{"formula": "MgV2O6", "sg": "Amm2", "xc": "DFT-r2SCAN", "elastic tensor component C44 [GPa]": 8.9, "elastic tensor component C55 [GPa]": 5.7, "elastic tensor component C66 [GPa]": 21.3}
{"formula": "TeO₂ (tellurium dioxide)", "sg": "Ima2", "xc": "DFT-r2SCAN", "elastic tensor component C44 [GPa]": 28.5, "elastic tensor component C55 [GPa]": 8.9, "elastic tensor component C66 [GPa]": 15.7}
{"formula": "Ca2MnVO7", "sg": "Cm", "xc": "r2SCAN+U and HSE06", "elastic tensor component C46 [GPa]": 18.5}
{"formula": "HfBi₂CaO₆", "sg": "R3", "xc": "DFT-r2SCAN", "elastic tensor component C15 [GPa]": -13.2}
{"formula": "CaSbF₅", "sg": "Cc", "xc": "DFT-r2SCAN", "elastic tensor component C46 [GPa]": -3.0}
{"formula": "Mg4MnTe5", "sg": "I-4", "xc": "r2SCAN+rVV10 and HSE06", "elastic tensor component C11 [GPa]": 53.5, "elastic tensor component C12 [GPa]": 30.7, "elastic tensor component C13 [GPa]": 34.5, "elastic tensor component C33 [GPa]": 49.8, "elastic tensor component C44 [GPa]": 18.1, "elastic tensor component C66 [GPa]": 14.4}
{"formula": "Bi₂CaBa₂", "sg": "Cmc2₁", "xc": "r2SCAN+rVV10 and r2SCAN", "elastic tensor component C11 [GPa]": 52.9, "elastic tensor component C12 [GPa]": 21.0, "elastic tensor component C13 [GPa]": 21.0, "elastic tensor component C22 [GPa]": 43.0, "elastic tensor component C23 [GPa]": 18.9, "elastic tensor component C33 [GPa]": 26.7}
{"formula": "GaInZnTe₂Se₂", "sg": "C2", "xc": "r2SCAN+rVV10 and r2SCAN", "elastic tensor component C46 [GPa]": 0.5}
{"formula": "CrMg₂CaN₄", "sg": "Pmn2₁", "xc": "DFT-r2SCAN", "elastic tensor component C44 [GPa]": 46.1, "elastic tensor component C55 [GPa]": 72.5, "elastic tensor component C66 [GPa]": 65.4}
{"formula": "Au₂BaF₈", "sg": "I-4", "xc": "DFT-r2SCAN", "elastic tensor component C11 [GPa]": 37.5, "elastic tensor component C12 [GPa]": 21.5, "elastic tensor component C13 [GPa]": 18.8, "elastic tensor component C33 [GPa]": 24.9, "elastic tensor component C44 [GPa]": 8.9, "elastic tensor component C66 [GPa]": 11.6}
{"formula": "ZrIn₂CaO₆", "sg": "R3", "xc": "DFT-r2SCAN", "elastic tensor component C11 [GPa]": 267, "elastic tensor component C12 [GPa]": 144, "elastic tensor component C13 [GPa]": 104, "elastic tensor component C33 [GPa]": 203, "elastic tensor component C44 [GPa]": 59.9, "elastic tensor component C14 [GPa]": 7.4}
{"formula": "GaNiEr₃S₇", "sg": "P6₃", "xc": "r2SCAN and HSE06", "elastic tensor component C11 [GPa]": 120, "elastic tensor component C12 [GPa]": 37.9, "elastic tensor component C13 [GPa]": 47.7, "elastic tensor component C33 [GPa]": 123, "elastic tensor component C44 [GPa]": 42.1}
{"formula": "V₂Zn₄O₉", "sg": "P2₁", "xc": "DFT-r2SCAN", "elastic tensor component C44 [GPa]": 37.9, "elastic tensor component C55 [GPa]": 38.4, "elastic tensor component C66 [GPa]": 30.5, "elastic tensor component C15 [GPa]": 12.5, "elastic tensor component C25 [GPa]": 10.8, "elastic tensor component C35 [GPa]": 4.3}
{"formula": "N₂O₃ (dinitrogen trioxide)", "sg": "P2₁2₁2₁", "xc": "r2SCAN+rVV10 and r2SCAN", "elastic tensor component C11 [GPa]": 16.7, "elastic tensor component C12 [GPa]": 7.7, "elastic tensor component C13 [GPa]": 7.9, "elastic tensor component C22 [GPa]": 18.8, "elastic tensor component C23 [GPa]": 5.7, "elastic tensor component C33 [GPa]": 15.4}
{"formula": "Sc₂Cu₂O₅", "sg": "Pna2₁", "xc": "r2SCAN and HSE06", "elastic tensor component C11 [GPa]": 276, "elastic tensor component C12 [GPa]": 85.7, "elastic tensor component C13 [GPa]": 124, "elastic tensor component C22 [GPa]": 241, "elastic tensor component C23 [GPa]": 97.7, "elastic tensor component C33 [GPa]": 284}
{"formula": "Zn2GaTaN4", "sg": "Pmn21", "xc": "DFT-r2SCAN", "elastic tensor component C44 [GPa]": 65.2, "elastic tensor component C55 [GPa]": 67.9, "elastic tensor component C66 [GPa]": 69.0}
{"formula": "defect chalcopyrite mercury thiogallate", "xc": "DFT-r2SCAN", "elastic tensor component C11 [GPa]": 62.1, "elastic tensor component C12 [GPa]": 29.6, "elastic tensor component C13 [GPa]": 36.6, "elastic tensor component C33 [GPa]": 62.7, "elastic tensor component C44 [GPa]": 33.2, "elastic tensor component C66 [GPa]": 31.2}
{"formula": "CsPbF₃ (cesium lead fluoride)", "sg": "R3c", "xc": "DFT-r2SCAN", "elastic tensor component C11 [GPa]": 47.4, "elastic tensor component C12 [GPa]": 38.6, "elastic tensor component C13 [GPa]": 23.2, "elastic tensor component C33 [GPa]": 39.9, "elastic tensor component C44 [GPa]": 8.0, "elastic tensor component C14 [GPa]": -0.5}
{"formula": "β-NaFeO2-type cadmium germanium nitride", "xc": "DFT-r2SCAN", "elastic tensor component C11 [GPa]": 253, "elastic tensor component C12 [GPa]": 126, "elastic tensor component C13 [GPa]": 85.1, "elastic tensor component C22 [GPa]": 267, "elastic tensor component C23 [GPa]": 113, "elastic tensor component C33 [GPa]": 302}
{"formula": "GaVO₄ (gallium vanadate)", "sg": "Pnc2", "xc": "DFT-r2SCAN", "elastic tensor component C44 [GPa]": 22.9, "elastic tensor component C55 [GPa]": 87.8, "elastic tensor component C66 [GPa]": 125}
{"formula": "SnFeSbO₆", "sg": "P4₂nm", "xc": "r2SCAN+U and HSE06", "elastic tensor component C11 [GPa]": 263, "elastic tensor component C12 [GPa]": 174, "elastic tensor component C13 [GPa]": 149, "elastic tensor component C33 [GPa]": 436, "elastic tensor component C44 [GPa]": 104, "elastic tensor component C66 [GPa]": 201}
{"formula": "Ga₂Cu₂Se₃S", "sg": "C2", "xc": "DFT-r2SCAN", "elastic tensor component C11 [GPa]": 117, "elastic tensor component C12 [GPa]": 59.5, "elastic tensor component C13 [GPa]": 43.5, "elastic tensor component C22 [GPa]": 101, "elastic tensor component C23 [GPa]": 59.3, "elastic tensor component C33 [GPa]": 118}
{"formula": "CdMgTe₂", "sg": "R3m", "xc": "r2SCAN+rVV10 and r2SCAN", "elastic tensor component C11 [GPa]": 62.5, "elastic tensor component C12 [GPa]": 32.0, "elastic tensor component C13 [GPa]": 27.8, "elastic tensor component C33 [GPa]": 64.7, "elastic tensor component C44 [GPa]": 11.4, "elastic tensor component C14 [GPa]": -5.2}
{"formula": "ZnIn2Se2S2", "sg": "C2", "xc": "r2SCAN+rVV10 and r2SCAN", "elastic tensor component C11 [GPa]": 90.2, "elastic tensor component C12 [GPa]": 33.0, "elastic tensor component C13 [GPa]": 11.9, "elastic tensor component C22 [GPa]": 55.9, "elastic tensor component C23 [GPa]": 29.4, "elastic tensor component C33 [GPa]": 69.2}
{"formula": "BaCoF4", "sg": "Cc", "xc": "PBEsol+U", "elastic tensor component C46 [GPa]": -0.3}
{"formula": "NbInMg₂O₆", "sg": "R3", "xc": "DFT-r2SCAN", "elastic tensor component C11 [GPa]": 293, "elastic tensor component C12 [GPa]": 126, "elastic tensor component C13 [GPa]": 97.1, "elastic tensor component C33 [GPa]": 263, "elastic tensor component C44 [GPa]": 78.1, "elastic tensor component C14 [GPa]": 10.3}
{"formula": "BeHgS₂", "sg": "Cm", "xc": "DFT-r2SCAN", "elastic tensor component C44 [GPa]": 39.6, "elastic tensor component C55 [GPa]": 33.2, "elastic tensor component C66 [GPa]": 23.6, "elastic tensor component C15 [GPa]": 0.5, "elastic tensor component C25 [GPa]": 5.9, "elastic tensor component C35 [GPa]": -12.0}
{"formula": "3R-gallium selenide", "xc": "r2SCAN+rVV10 and r2SCAN", "elastic tensor component C11 [GPa]": 105, "elastic tensor component C12 [GPa]": 27.3, "elastic tensor component C13 [GPa]": 10.4, "elastic tensor component C33 [GPa]": 32.2, "elastic tensor component C44 [GPa]": 9.6, "elastic tensor component C14 [GPa]": 2.7}
{"formula": "In₂Te₂Se", "sg": "Cc", "xc": "r2SCAN+rVV10 and r2SCAN", "elastic tensor component C46 [GPa]": -4.7}
{"formula": "Hg₃MgS₄", "sg": "P-43m", "xc": "r2SCAN+rVV10 and r2SCAN", "elastic tensor component C11 [GPa]": 72.0, "elastic tensor component C12 [GPa]": 56.5, "elastic tensor component C44 [GPa]": 21.5}
{"formula": "ScAl7N8", "sg": "Cm", "xc": "DFT-r2SCAN", "elastic tensor component C44 [GPa]": 108, "elastic tensor component C55 [GPa]": 110, "elastic tensor component C66 [GPa]": 110, "elastic tensor component C15 [GPa]": -1.8, "elastic tensor component C25 [GPa]": 4.1, "elastic tensor component C35 [GPa]": -0.3}
{"formula": "SrBi3CuS6", "sg": "Pmc21", "xc": "DFT-r2SCAN", "elastic tensor component C44 [GPa]": 25.0, "elastic tensor component C55 [GPa]": 15.1, "elastic tensor component C66 [GPa]": 29.6}